DFT results

Calculations on Y2BiSe in P63/mmc with r2SCAN meta-GGA yield a density of 6.95 g/cm³, an energy above competing phases of 34 meV/atom, a cohesive energy of 4.80 eV/atom and a states at Fermi level of 0.55 per eV per atom.
With r2SCAN+U+rVV10, we obtain for TaOsMg2K4O6F6 in I4/mmm, #139 a density of 5.28 g/cm³ and an energy above competing phases of 7 meV/atom.
Calculations on Sn5GaSr in C2/m, #12 with r2SCAN meta-GGA yield a density of 5.69 g/cm³, an energy above competing phases of 101 meV/atom, a cohesive energy of 3.17 eV/atom and a states at Fermi level of 0.18 per eV per atom.
With r2SCAN meta-GGA, we obtain for Al2KSbO6 in P1, #1 a density of 4.40 g/cm³, an energy above competing phases of 12 meV/atom and a cohesive energy of 5.30 eV/atom.
Calculations on Bi2Cu4O in P1, #1 with r2SCAN+rVV10 yield a density of 9.87 g/cm³, an energy above competing phases of 93 meV/atom, a cohesive energy of 3.72 eV/atom and a states at Fermi level of 0.28 per eV per atom.
With r2SCAN meta-GGA, we obtain for In2FeTe4 in Pmn21, #31 a density of 5.45 g/cm³, an energy above competing phases of 63 meV/atom and a cohesive energy of 2.95 eV/atom.
Calculations on MgAgLaSe3 in P63/mmc, #194 with r2SCAN+rVV10 yield a density of 5.56 g/cm³, an energy above competing phases of 255 meV/atom and a cohesive energy of 4.15 eV/atom.
Calculations on ScBi3As4 in C2 with r2SCAN+rVV10 yield a density of 7.94 g/cm³, an energy above competing phases of 69 meV/atom, a cohesive energy of 3.38 eV/atom and a states at Fermi level of 0.07 per eV per atom.
With r2SCAN+rVV10, we obtain for zinc tin phosphide (ZnSnP2) in P-4m2, #115 a density of 4.57 g/cm³, an energy above competing phases of -30 meV/atom and a cohesive energy of 3.32 eV/atom. As measured, ZnSnP2 (chalcopyrite, I-42d) has a density of 4.527 g/cm³ (X-ray).
With r2SCAN+rVV10, we obtain for Zn2AuSbO6 in Ibca a density of 7.75 g/cm³ and a cohesive energy of 3.96 eV/atom.
Calculations on MnFe2O4 in P3m1 with r2SCAN+U+rVV10 yield a density of 4.70 g/cm³ and an energy above competing phases of 120 meV/atom. In experiments on MnFe2O4 (spinel, Fd-3m), the density is 5 g/cm³ (293 K).
Calculations on Nb2Fe2Lu2Sr3As2N6S in I4mm, #107 with r2SCAN meta-GGA yield a density of 6.59 g/cm³, an energy above competing phases of 104 meV/atom, a cohesive energy of 5.38 eV/atom and a states at Fermi level of 0.07 per eV per atom.
With r2SCAN meta-GGA, we obtain for Pt3Co in P-6m2, #187 a density of 18.47 g/cm³, an energy above competing phases of 77 meV/atom, a cohesive energy of 5.50 eV/atom and a states at Fermi level of 0.99 per eV per atom.
With r2SCAN meta-GGA, we obtain for Mn3Ni2O8 in P-1, #2 a density of 5.52 g/cm³, an energy above competing phases of 29 meV/atom and a cohesive energy of 4.99 eV/atom.
Calculations on In2BaGe2As2 in R3m, #160 with r2SCAN+rVV10 yield a density of 5.64 g/cm³, an energy above competing phases of 97 meV/atom, a cohesive energy of 3.59 eV/atom and a states at Fermi level of 0.02 per eV per atom.
Calculations on V2GaN in P63/mmc with r2SCAN meta-GGA yield a density of 6.61 g/cm³, a cohesive energy of 5.11 eV/atom and a states at Fermi level of 0.678 per eV per atom.
With r2SCAN meta-GGA, we obtain for tetragonal diiron boride a density of 7.41 g/cm³, an energy above competing phases of -28 meV/atom, a cohesive energy of 5.42 eV/atom and a states at Fermi level of 0.51 per eV per atom. In experiments on Fe2B (I4/mcm), the density is 7.43 g/cm³.
With r2SCAN+rVV10, we obtain for Cd3Pr2Sb4 in Pc, #7 a density of 6.66 g/cm³, an energy above competing phases of 15 meV/atom and a states at Fermi level of 0.06 per eV per atom.
With r2SCAN meta-GGA, we obtain for RuCu2O6 in P-1, #2 a density of 5.25 g/cm³, an energy above competing phases of 55 meV/atom, a cohesive energy of 4.17 eV/atom and a states at Fermi level of 0.12 per eV per atom.
Calculations on Sn2(PO4)F in P21/c with r2SCAN+rVV10 yield a density of 4.38 g/cm³, an energy above competing phases of 14 meV/atom and a cohesive energy of 4.94 eV/atom.
With r2SCAN+rVV10, we obtain for LiInTe2 in R-3m a density of 5.82 g/cm³, an energy above competing phases of 86 meV/atom and a cohesive energy of 2.98 eV/atom. In the lab, LiInTe2 (tetragonal, I-42d) shows a density of 4.87 g/cm³.
Calculations on ZrSbAs in Pnnm, #58 with r2SCAN+rVV10 yield a density of 7.24 g/cm³, an energy above competing phases of 113 meV/atom, a cohesive energy of 4.73 eV/atom and a states at Fermi level of 0.16 per eV per atom.
With r2SCAN meta-GGA, we obtain for Au2Si3Bi in P-1 a density of 8.54 g/cm³, an energy above competing phases of 58 meV/atom, a cohesive energy of 3.81 eV/atom and a states at Fermi level of 0.16 per eV per atom.
With r2SCAN meta-GGA, we obtain for MnGaSi in I4mm a density of 6.99 g/cm³, an energy above competing phases of 162 meV/atom and a cohesive energy of 3.65 eV/atom.